First-principles data

- hydroxylated wurtzite ZnO(10-10), with 3.0 terminal OH, 3.0 bridging OH and 3.0 H2O per nm², reaction O-H* + Hf(NEtMe)4 → O-Hf(NEtMe)3* + HNEtMe (first ligand exchange), surface supercell of 1.34 nm²: r²SCAN+rVV10 (remark: this method missed its lab check on barriers; a barrierless path may exist; includes a rearrangement after desorption) overall activation energy, largest rise from any state to a later one, with desorption included 0.02 eV